Calculated properties

Fe2Ni in P-3m1, No. 164; r²SCAN; mass per unit volume 8.23 g/cm³; formation energy ΔEcp relative to the most competing phases 81 meV atom⁻¹; E_coh per atom 4.66 eV/atom; electronic DOS g(EF) 0.98 per eV per atom
BeSiN2 in Pca2_1, No. 29; r²SCAN; mass per unit volume 3.25 g/cm³; E_coh per atom 5.91 eV/atom [expt.: BeSiN2 (wurtzite, P63mc): density = 3.24 g/cm³ (X-ray density)]
NbVO4 in Cmmm, No. 65; r²SCAN; mass per unit volume 5.21 g/cm³; E_coh per atom 6.53 eV/atom
NH4MoCl4 in C2, No. 5; r2SCAN+rVV10; mass per unit volume 2.68 g/cm³; formation energy ΔEcp relative to the most competing phases 4 meV atom⁻¹; E_coh per atom 3.46 eV/atom
hexagonal La2O3 in P-3m1; r²SCAN; mass per unit volume 6.59 g/cm³; E_coh per atom 6.95 eV/atom [expt.: density = 6.51 g/cm³ (theoretical full density), cohesive energy = 7.052 eV per atom (heats of formation)]
Li5Fe2O7 in P-1, No. 2; r2SCAN+U; mass per unit volume 3.67 g/cm³; formation energy ΔEcp relative to the most competing phases 3 meV atom⁻¹
Sr2MnScO6 in Fm-3m, No. 225; r²SCAN; mass per unit volume 5.07 g/cm³; formation energy ΔEcp relative to the most competing phases 42 meV atom⁻¹; E_coh per atom 5.68 eV/atom; electronic DOS g(EF) 0.57 per eV per atom
LuCl2F in Immm, No. 71; optB86b-vdW; mass per unit volume 4.60 g/cm³; formation energy ΔEcp relative to the most competing phases 20 meV atom⁻¹
RbAgH2 in I-42d; r²SCAN; mass per unit volume 4.64 g/cm³; formation energy ΔEcp relative to the most competing phases 15 meV atom⁻¹; E_coh per atom 2.19 eV/atom
LiCrSiO4 in Imma; r²SCAN; mass per unit volume 3.92 g/cm³; formation energy ΔEcp relative to the most competing phases 56 meV atom⁻¹; E_coh per atom 5.65 eV/atom
CaB6O10 in P1; r²SCAN; mass per unit volume 3.37 g/cm³; formation energy ΔEcp relative to the most competing phases 103 meV atom⁻¹; E_coh per atom 6.61 eV/atom [expt.: CaB6O10 (P21/c): density = 2.546 g/cm³ (single crystal, X-ray density, X-ray diffraction)]
Fe3Br2Cl6 in P1, No. 1; r²SCAN; mass per unit volume 3.20 g/cm³; E_coh per atom 3.20 eV/atom
Sc3V2F15 in Amm2, No. 38; r2SCAN+U; mass per unit volume 2.74 g/cm³; formation energy ΔEcp relative to the most competing phases 19 meV atom⁻¹
LiCaNiH6 in F-43m, No. 216, without spin polarization; r²SCAN; mass per unit volume 2.42 g/cm³; E_coh per atom 2.86 eV/atom; electronic DOS g(EF) 0.161 per eV per atom
LiFeWO4Cl in P2_1/m, No. 11; r2SCAN+U; mass per unit volume 4.62 g/cm³; formation energy ΔEcp relative to the most competing phases 25 meV atom⁻¹
CdSbS2Cl in Pnma; r²SCAN; mass per unit volume 4.63 g/cm³; formation energy ΔEcp relative to the most competing phases -11 meV atom⁻¹; E_coh per atom 2.90 eV/atom
RuP4 in C2/c; GGA-PBE; mass per unit volume 4.64 g/cm³; formation energy ΔEcp relative to the most competing phases 21 meV atom⁻¹; E_coh per atom 4.59 eV/atom [expt.: RuP4 (r (CdP4 type), P21/c): density = 4.86 g/cm³ (298 K, X-ray density)]
SnClF in Pnma, No. 62; r²SCAN; mass per unit volume 4.10 g/cm³; formation energy ΔEcp relative to the most competing phases -9 meV atom⁻¹; E_coh per atom 3.61 eV/atom
Cr3ReB2 in Pmc2_1, No. 26; r²SCAN; mass per unit volume 10.16 g/cm³; formation energy ΔEcp relative to the most competing phases 30 meV atom⁻¹; E_coh per atom 5.32 eV/atom; electronic DOS g(EF) 0.66 per eV per atom
WIr4Cu5 in P4/mmm, No. 123; GGA-PBE; mass per unit volume 15.70 g/cm³; formation energy ΔEcp relative to the most competing phases 27 meV atom⁻¹; E_coh per atom 5.65 eV/atom; electronic DOS g(EF) 0.48 per eV per atom
BaLaMgScTe5 in Cmc21; r²SCAN; mass per unit volume 5.45 g/cm³; formation energy ΔEcp relative to the most competing phases 20 meV atom⁻¹; E_coh per atom 4.18 eV/atom
CaFeOS in P6_3mc, No. 186; GGA-PBE; mass per unit volume 3.55 g/cm³; formation energy ΔEcp relative to the most competing phases 104 meV atom⁻¹; E_coh per atom 4.88 eV/atom; electronic DOS g(EF) 0.35 per eV per atom
Ba5PbP2 in C2/c, no spin; r2SCAN+rVV10; mass per unit volume 5.08 g/cm³; E_coh per atom 3.72 eV/atom
Mn2O3 in R-3, No. 148; r²SCAN; mass per unit volume 5.23 g/cm³; formation energy ΔEcp relative to the most competing phases 4 meV atom⁻¹; E_coh per atom 5.06 eV/atom [expt.: Mn2O3 (cubic, Ia-3): density = 5 g/cm³ (298 K); Mn2O3 (phase not stated): cohesive energy = 4.71 eV per atom (heats of formation)]